Computed values

Q: What does PBEsol give for a (100)-oriented surface of Ti3MoSi2C6 (#5) (4.8 Å thin film)?
A: The surface formation energy is 1.66 J/m2.

Task: estimate the PET-MAD-S 1.6 (machine-learned potential) result for a (11-20)-oriented surface of ordered PbS0.5Se0.5 (#156) (8.4 Å thin film).
Answer: surface formation energy 0.31 J/m2

Task: estimate the PBE+D3(BJ) result for a (110)-oriented surface of ordered Ge0.5Si0.5O2 (#20) (10.2 Å thin film) (remark: doubtful: it includes the strain energy of another functional's geometry).
Answer: surface formation energy 1.03 J/m2

Q: What does PBEsol give for a (010)-oriented surface of HfPtSi (#62) (7.7 Å thin film)?
A: The surface formation energy is 2.54 J/m2.